| compound | symmetry | case | theory | remark | result |
|---|---|---|---|---|---|
| cobalt nickel silicide (CoNi4Si10) | I4/mmm, No. 139 | (001) in-plane biaxial strain of +1% | GGA-PBE | - | DOS within ~0.4 eV of EF 0.252 states/eV per atom; E_strain 1.043 meV atom⁻¹; avg. in-plane stress (+ = tension) 1.463 GPa |
| niobium molybdenum nitride (NbMoN2) | P-3m1, No. 164 | constrained to the WMoN2 lattice | r²SCAN | - | DOS within ~0.4 eV of EF 0.364 states/eV per atom |
| Pt4S3Se3Te2 | Pm | +1.5% uniaxial strain along [100] | vdW-DF-C09 | doubtful | DOS within ~0.4 eV of EF 0.264 states/eV per atom |
| titanium molybdenum rhenium sulfide (TiMo2ReS8) | P3m1, No. 156 | (0001) in-plane biaxial strain of +3% | RPBE | doubtful | DOS within ~0.4 eV of EF 0.291 states/eV per atom |
| titanium molybdenum nitride (TiMoN2) | P3m1, No. 156 | (10-10) in-plane biaxial strain of -4.5% | SCAN | - | DOS within ~0.4 eV of EF 0.403 states/eV per atom |
| AuAlS2 | P4/mmm | +1% biaxial strain in the (010) plane | LDA | - | DOS within ~0.4 eV of EF 0.332 states/eV per atom |
| MnHg3 intermetallic | P4/mmm, No. 123 | - | GGA-PBE | - | DOS within ~0.4 eV of EF 0.518 states/eV per atom; largest single-site spin moment (m_max) 4.030 μB |
| Si6C4SnGe | P1, No. 1 | - | r²SCAN | - | DOS within ~0.4 eV of EF 0.188 states/eV per atom |
| Hf3CN2 | P21/m | +2% biaxial strain in the (001) plane | SCAN | - | DOS within ~0.4 eV of EF 0.248 states/eV per atom |
| Pd2TeSe3 | P21 | -2.25% biaxial strain in the (010) plane | MS2 | - | DOS within ~0.4 eV of EF 0.539 states/eV per atom |
| magnesium aluminum boride (MgAl3B8) | Pmmm, No. 47 | (001) in-plane biaxial strain of +3.6% | GGA-PBEsol | - | DOS within ~0.4 eV of EF 0.125 states/eV per atom; E_strain 31.04 meV atom⁻¹; avg. in-plane stress (+ = tension) 14.70 GPa |
| TaSi2C3 | P3m1 | - | GGA-PBE | - | DOS within ~0.4 eV of EF 0.262 states/eV per atom |
| MgAl intermetallic | Imma, No. 74 | - | GGA-PBEsol | - | DOS within ~0.4 eV of EF 0.419 states/eV per atom |
| Ti6CN5 | P2/m, No. 10 | (001) in-plane biaxial strain of +2.4% | GGA-PBEsol | - | DOS within ~0.4 eV of EF 0.392 states/eV per atom; E_strain 19.06 meV atom⁻¹; avg. in-plane stress (+ = tension) 13.15 GPa |
| La3Ti2AlO9 | P-3m1 | - | SCAN | - | DOS within ~0.4 eV of EF 0.281 states/eV per atom; near-EF spin polarization 56.85 %; largest single-site spin moment (m_max) 0.704 μB |
| Zr8CN7 | C2/m, No. 12 | +2.4% axial strain in the [100] direction | GGA-PBE | - | DOS within ~0.4 eV of EF 0.313 states/eV per atom; E_strain 7.247 meV atom⁻¹; axial stress under uniaxial loading (tensile positive) 8.100 GPa |
| TaWMo2Se8 | P3m1 | +1% biaxial strain in the (0001) plane | PBE+D3(BJ) | - | DOS within ~0.4 eV of EF 0.197 states/eV per atom; E_strain 2.596 meV atom⁻¹; avg. in-plane stress (+ = tension) 2.129 GPa |
| MgCo6Si4Ge2 | P3m1, No. 156 | - | optB86b-vdW | - | DOS within ~0.4 eV of EF 0.496 states/eV per atom |
| tantalum molybdenum sulfide (TaMoS4) | C2/m, No. 12 | +3% strain along the [010] axis, no transverse cell relaxation | optB88-vdW | doubtful | DOS within ~0.4 eV of EF 0.420 states/eV per atom |
| tungsten molybdenum telluride (WMo3Te8) | Pm, No. 6 | -1% axial strain in the [010] direction | GGA-PBE | - | DOS within ~0.4 eV of EF 0.362 states/eV per atom |
| hexagonal Mg2Ni | - | -1% axial strain in the [0001] direction | LDA | - | DOS within ~0.4 eV of EF 0.453 states/eV per atom; E_strain 0.680 meV atom⁻¹; axial stress under uniaxial loading (tensile positive) -1.325 GPa |
| hafnium molybdenum silicide (HfMoSi) | Pnma, No. 62 | [010]–[001] shear strain: +4.5% | WC | - | DOS within ~0.4 eV of EF 0.431 states/eV per atom |
| Sn2Si4C5Ge | Pm | +1.2% uniaxial strain along [100] | vdW-DF-cx | - | DOS within ~0.4 eV of EF 0.096 states/eV per atom |
| VZr3S2Se6 | Pm, No. 6 | - | PBE+D3(BJ) | - | DOS within ~0.4 eV of EF 0.359 states/eV per atom; near-EF spin polarization 59.27 %; largest single-site spin moment (m_max) 1.234 μB |